First-principles data

When the gas-phase reaction Ir(Me-amd)(C2H4)2 → Ir(C2H4)2 + Me-amd (Me-amd: N,N'-dimethylacetamidinato) is calculated with a collision-limit estimate on CCSD(T)//PBE0-D3(BJ) (remark: not checked against measurements; the program warned about an electronic state), the log10 of an upper bound on the high-pressure rate constant in s⁻¹ (200 °C) is -18.8, the log10 of an upper bound on the high-pressure rate constant in s⁻¹ (300 °C) is -12.0 and the log10 of an upper bound on the high-pressure rate constant in s⁻¹ (400 °C) is -7.2.
We ran a collision-limit estimate on PBE0-D3(BJ) on the gas-phase reaction Co(triaz)3 → Co(triaz)2 + triaz (triaz: 1,3-diisopropyltriazenido) (remark: not checked against measurements; the functionals disagree widely; a ground state's spin is unsure) and found that its log10 of an upper bound on the high-pressure rate constant in s⁻¹ (200 °C) is 6.7, its log10 of an upper bound on the high-pressure rate constant in s⁻¹ (300 °C) is 9.9 and its log10 of an upper bound on the high-pressure rate constant in s⁻¹ (400 °C) is 12.1.
We ran a collision-limit estimate on r2SCAN-D4//PBE0-D3(BJ) on the gas-phase reaction Sb(CF3)3 → Sb(CF3)2 + CF3 (remark: not checked against measurements) and found that its log10 of an upper bound on the high-pressure rate constant in s⁻¹ (300 °C) is 0.8 and its log10 of an upper bound on the high-pressure rate constant in s⁻¹ (400 °C) is 3.7.
When the gas-phase reaction TaCpCl4 → TaCpCl3 + Cl is calculated with a collision-limit estimate on PBE0-D3(BJ) (remark: not checked against measurements), the log10 of an upper bound on the high-pressure rate constant in s⁻¹ (200 °C) is -18.5, the log10 of an upper bound on the high-pressure rate constant in s⁻¹ (300 °C) is -12.3 and the log10 of an upper bound on the high-pressure rate constant in s⁻¹ (400 °C) is -8.0.
When the gas-phase reaction [Y(SiH3)3]2 → 2 Y(SiH3)3 is calculated with a collision-limit estimate on ωB97M(2)//PBE0-D3(BJ) (remark: not checked against measurements), the log10 of an upper bound on the high-pressure rate constant in s⁻¹ (200 °C) is -17.7, the log10 of an upper bound on the high-pressure rate constant in s⁻¹ (300 °C) is -10.8 and the log10 of an upper bound on the high-pressure rate constant in s⁻¹ (400 °C) is -5.9.
We ran a collision-limit estimate on ωB97M-V//PBE0-D3(BJ) on the gas-phase reaction Cr(CO)5(PF3) → Cr(CO)4(PF3) + CO (remark: not checked against measurements) and found that its log10 of an upper bound on the high-pressure rate constant in s⁻¹ (200 °C) is 0.1, its log10 of an upper bound on the high-pressure rate constant in s⁻¹ (300 °C) is 3.3 and its log10 of an upper bound on the high-pressure rate constant in s⁻¹ (400 °C) is 5.6.
When the gas-phase reaction NbCl5(NCMe) → NbCl5 + MeCN (NCMe: acetonitrile) is calculated with a collision-limit estimate on PBE0-D3(BJ) (remark: not checked against measurements), the log10 of an upper bound on the high-pressure rate constant in s⁻¹ (200 °C) is 9.8, the log10 of an upper bound on the high-pressure rate constant in s⁻¹ (300 °C) is 11.1 and the log10 of an upper bound on the high-pressure rate constant in s⁻¹ (400 °C) is 12.1.
When the gas-phase reaction ZrCl3(OSiH3) → ZrCl2(OSiH3) + Cl is calculated with a collision-limit estimate on CCSD(T)//PBE0-D3(BJ) (remark: not checked against measurements), the log10 of an upper bound on the high-pressure rate constant in s⁻¹ (200 °C) is -35.3, the log10 of an upper bound on the high-pressure rate constant in s⁻¹ (300 °C) is -26.1 and the log10 of an upper bound on the high-pressure rate constant in s⁻¹ (400 °C) is -19.6.
We ran a collision-limit estimate on CCSD(T)//PBE0-D3(BJ) on the gas-phase reaction Ni(OAc)2 → Ni(OAc) + OAc (remark: not checked against measurements; a ground state's spin is unsure; a large T1 diagnostic; the program warned about an electronic state) and found that its log10 of an upper bound on the high-pressure rate constant in s⁻¹ (200 °C) is -28.1, its log10 of an upper bound on the high-pressure rate constant in s⁻¹ (300 °C) is -19.9 and its log10 of an upper bound on the high-pressure rate constant in s⁻¹ (400 °C) is -14.1.
When the gas-phase reaction Mo(CO)5(PH3) → Mo(CO)4(PH3) + CO is calculated with a collision-limit estimate on ωB97M(2)//PBE0-D3(BJ) (remark: not checked against measurements), the log10 of an upper bound on the high-pressure rate constant in s⁻¹ (200 °C) is -0.4, the log10 of an upper bound on the high-pressure rate constant in s⁻¹ (300 °C) is 2.8 and the log10 of an upper bound on the high-pressure rate constant in s⁻¹ (400 °C) is 5.1.
We ran a collision-limit estimate on ωB97M(2)//PBE0-D3(BJ) on the gas-phase reaction [Sr(Me-amd)2]2 → 2 Sr(Me-amd)2 (Me-amd: N,N'-dimethylacetamidinato) (remark: not checked against measurements) and found that its log10 of an upper bound on the high-pressure rate constant in s⁻¹ (200 °C) is -2.9, its log10 of an upper bound on the high-pressure rate constant in s⁻¹ (300 °C) is 0.9 and its log10 of an upper bound on the high-pressure rate constant in s⁻¹ (400 °C) is 3.5.
We ran a collision-limit estimate on ωB97M(2)//PBE0-D3(BJ) on the gas-phase reaction [Mg(Me-amd)2]2 → 2 Mg(Me-amd)2 (Me-amd: N,N'-dimethylacetamidinato) (remark: not checked against measurements) and found that its log10 of an upper bound on the high-pressure rate constant in s⁻¹ (200 °C) is 5.0, its log10 of an upper bound on the high-pressure rate constant in s⁻¹ (300 °C) is 7.5 and its log10 of an upper bound on the high-pressure rate constant in s⁻¹ (400 °C) is 9.3.
When the gas-phase reaction Nb(SiH3)Cl4 → NbCl4 + SiH3 is calculated with a collision-limit estimate on CCSD(T)//PBE0-D3(BJ) (remark: not checked against measurements), the log10 of an upper bound on the high-pressure rate constant in s⁻¹ (200 °C) is 2.5.
When the gas-phase reaction Sr(C5Me5)2 → Sr(C5Me5) + C5Me5 is calculated with a collision-limit estimate on ωB97M-V//PBE0-D3(BJ) (remark: not checked against measurements), the log10 of an upper bound on the high-pressure rate constant in s⁻¹ (200 °C) is -17.9, the log10 of an upper bound on the high-pressure rate constant in s⁻¹ (300 °C) is -11.4 and the log10 of an upper bound on the high-pressure rate constant in s⁻¹ (400 °C) is -6.8.
When the gas-phase reaction Cu(hfac)(CNMe) → Cu(hfac) + CNMe (CNMe: methyl isocyanide, hfac: hexafluoroacetylacetonato) is calculated with a collision-limit estimate on CCSD(T)//PBE0-D3(BJ) (remark: not checked against measurements), the log10 of an upper bound on the high-pressure rate constant in s⁻¹ (200 °C) is -3.8, the log10 of an upper bound on the high-pressure rate constant in s⁻¹ (300 °C) is 0.0 and the log10 of an upper bound on the high-pressure rate constant in s⁻¹ (400 °C) is 2.6.
When the gas-phase reaction Fe(CO)4(CNMe) → Fe(CO)3(CNMe) + CO (CNMe: methyl isocyanide) is calculated with a collision-limit estimate on CCSD(T)//PBE0-D3(BJ) (remark: not checked against measurements; a ground state's spin is unsure; a large T1 diagnostic), the log10 of an upper bound on the high-pressure rate constant in s⁻¹ (200 °C) is 0.0, the log10 of an upper bound on the high-pressure rate constant in s⁻¹ (300 °C) is 3.4 and the log10 of an upper bound on the high-pressure rate constant in s⁻¹ (400 °C) is 5.9.